Computed values

## AgCuF6 (R-3), +1.2% biaxial strain in the (11-20) plane
r2SCAN meta-GGA results
max. atomic spin moment ms: 1.061 Bohr magnetons
strain energy Es: 1.111 meV atom⁻¹
average in-plane stress (σxx + σyy)/2 (tensile > 0): 1.171 GPa

## CdSnAsSb (Cc)
rVV10 results
cell volume per atom: 33.3 Å³/atom

## tetragonal BeLi2SiTe4 (I-4)
DFT (PBEsol) results
remark: without LO-TO splitting
highest phonon wavenumber at q = 0 (without LO–TO splitting): 458 cm⁻¹

## hexagonal BaAgP (P-6m2)
PET-OMAD-S (machine-learned potential) results
G_Hill: 27.74 GPa
Young's modulus (Voigt–Reuss–Hill average): 70.72 GPa
c11: 108.2 GPa
c12: 40.00 GPa
c13: 27.36 GPa
c33: 75.76 GPa

## cubic MnRhPtAl (F-43m), on the lattice of MnCoPtAl
DFT (PBEsol) results
magnetic moment: 1.11 μ_B/atom

## Ca8Cu3Ag (P422)
PET-MAD-S 1.6 (machine-learned potential) results
ΔEf: -0.05 eV per atom

## tetragonal TaRhZn2 (P4mm)
r²SCAN+SOC results
cell volume per atom: 14.8 Å³/atom

## cubic Co7Cu (Fm-3m)
PET-OMat-S (machine-learned potential) results
cell volume per atom: 11.0 Å³/atom

## TaTiMo4 (P-3m1)
HSE06 hybrid DFT results
electronic DOS in a window of about ±0.2 eV centered on the Fermi energy: 0.669 states/eV per atom

## rutile niobium dioxide, at 2.5 GPa
r2SCAN meta-GGA results
a-axis lattice constant: 4.929 Å
lattice constant c: 2.880 Å
mass per unit volume: 5.929 g/cm^3
mean NN distance: 1.999 Å
mean Nb-site bond distance (CN = 6): 2.046 Å
experiment: NbO2 (rutile type, P42/mnm) at ambient pressure: a = 4.84, c = 2.99 Å (powder), density = 5.9 g/cm³

## triclinic MnPtSe4 (P-1)
PBEsol+SOC results
magnetic moment: 0.00 μ_B/atom

## Fr4Au4Se3S (Imm2)
r²SCAN+rVV10 results
ΔEf: -0.83 eV per atom

## orthorhombic Hf3TiIr4 (Imm2)
optB88-vdW results
electronic DOS in a window of about ±0.2 eV centered on the Fermi energy: 0.679 states/eV per atom

## tetragonal CaPd2As4 (I4/mmm)
PET-MAD-S 1.6 (machine-learned potential) results
highest Γ-point phonon frequency of the simulation cell: 267.9 cm⁻¹

## SrPd3PtAg (R3m)
r2SCAN meta-GGA results
ΔEf: -0.40 eV per atom

## tetragonal BaMg2Cu2 (I4/mmm), -0.75% uniaxial strain along [001]
HSE06 hybrid DFT results
lowest zone-center optical phonon frequency (negative if imaginary): 86.80 cm⁻¹

## orthorhombic GeSiO4 (C222_1)
r2SCAN meta-GGA results
cell volume per atom: 14.3 Å³/atom

## orthorhombic Li2H4O2BrI (Pmm2), -0.5% uniaxial strain along [001]
GW (G0W0 from r²SCAN) results
calculated direct band gap: 6.551 eV

## trigonal VHf2S3Se3 (P3m1), on the lattice of VPt2S3Se3
TASK results
electronic DOS in a window of about ±0.2 eV centered on the Fermi energy: 0.228 states/eV per atom
spin polarization P close to the Fermi level: 77.00 %
max. atomic spin moment ms: 1.764 Bohr magnetons

## tetragonal BeCdSe2 (P-4m2)
r²SCAN50 results
calculated direct band gap: 4.973 eV

## triclinic Ba4Sn2SeS7 (P1)
HSE06 hybrid DFT results
remark: doubtful: the cells may differ in a second way, such as a distortion that only some of them made, so their differences needn't come from the stated change
calculated energy gap: 3.12 eV

## trigonal HfZrPtS6 (P3m1), +2.25% biaxial strain in the (0001) plane, other dimensions held
r²SCAN+D3(BJ) results
lowest zone-center optical phonon frequency (negative if imaginary): 20.53 cm⁻¹

## tetragonal KNaMg2Bi2 (P4mm)
HSE06 hybrid DFT results
c13: 13.03 GPa
c33: 26.46 GPa
c44: 8.93 GPa
Poisson's ratio from the Hill-averaged bulk and shear moduli: 0.261
speed of sound (longitudinal, polycrystalline): 2.868 km s⁻¹
S-wave velocity of the polycrystalline material: 1.632 km s⁻¹

## orthorhombic LiNaNb2S6 (Pmm2)
DFT-LDA results
remark: doubtful: it includes the strain energy of another functional's geometry
ΔEf: -0.95 eV per atom

## rhombohedral MgIn2SiO6 (R3)
r2SCAN meta-GGA results
ΔEf: -2.34 eV per atom

## trigonal Pb2MgS2Se (P-3m1)
DFT (PBEsol) results
remark: doubtful: the gap is so narrow that the bands may be inverted
harmonic mean of the directional hole effective masses: 0.233 mₑ

## orthorhombic scandium tantalate (Cmc2_1)
HSE06 hybrid DFT results
remark: doubtful
CBM effective mass: 1.83 mₑ

## trigonal In3B3As4Sb2 (P3m1)
r2SCAN meta-GGA results
ΔEf: 0.25 eV per atom

## hexagonal NbNi2 (P6/mmm), at 12 GPa
rSCAN results
calculated energy gap: 0.00 eV

## tetragonal Na2CdSnS4 (I-4), +2.25% shear strain between [110] and [001]
HISS results
calculated energy gap: 3.50 eV

## chalcopyrite copper gallium diselenide, +1.5% biaxial strain in the (110) plane
PET-OMat-S+D3(BJ) (machine-learned potential) results
remark: without LO-TO splitting
highest phonon wavenumber at q = 0 (without LO–TO splitting): 239 cm⁻¹
experiment: unstrained CuGaSe2 (chalcopyrite, I-42d): highest zone-centre phonon = 273 cm⁻¹ (single crystal, E mode, Raman)

## tetragonal ZrTiMo (I4mm)
MACE-MPA-0 (machine-learned potential) results
ΔEf: -0.03 eV per atom